Computed values

Cs2CaICl3 (space group Immm) by PET-MAD-S 1.6 (machine-learned potential) (remark: doubtful: the cell and its end members may not have kept one structure) -> mixing energy relative to Cs₂CaI₄ and Cs₂CaCl₄ in the I4/mmm structure 61.14 meV per atom
Li₂In₂TeSe₃ (space group C2) by MACE-MPA-0 (machine-learned potential) -> cell volume per atom 28 A^3/atom
ZrCuAl (space group P6₃/mmc) by r²SCAN -> heat of formation -0.4 eV/atom
ordered In₀.₅Ga₀.₅O (space group R3̄m) by HSE -> DOS within ~0.4 eV of E_F 0.032 states/eV per atom